Calculated properties

According to HSE, Y3Ru2Ni (P4/mmm, no. 123) ((110) plane strained biaxially by -1%) has a computed bandgap of 0.00 eV.
According to rSCAN, ordered Ba0.5Sr0.5ZnGe (P-3m1, no. 164) has a computed bandgap of 0.00 eV.
At the GGA-PBEsol level, Ti2V3Cu (R-3m, no. 166) shows a computed bandgap of 0.00 eV.
At the WC level, Ca2SbH (P4/nmm, no. 129) shows a computed bandgap of 0.35 eV.
According to HSE, Hf2CGe (R3m) has a computed bandgap of 0.00 eV.
At the GGA-PBEsol level, LaScCu2O2Te2 (P4mm, no. 99) (with the lattice vectors of LaYCu2O2Te2) shows a computed bandgap of 0.24 eV.
According to WC, Ag4Si (Cmmm) (on the lattice of Pd4Si) has a computed bandgap of 0.00 eV.
At the HSEsol+SOC level, Ta3VN2 (P3m1, no. 156) shows a computed bandgap of 0.00 eV.
At the GGA-PBEsol level, AgCdPO4 (I-4, no. 82) shows a computed bandgap of 1.21 eV.
According to SCAN, RhAl3 (Pm-3n, no. 223) has a computed bandgap of 0.00 eV.
According to HLE17, In2O3 (Pbcn) (-3% biaxial strain in the (010) plane) has a computed bandgap of 1.92 eV. Experimentally, unstrained In2O3 (Ia-3) has a band gap of 2.8 eV (indirect).
According to HSE, ZrRuCu2 (P4/mmm) has a computed bandgap of 0.00 eV.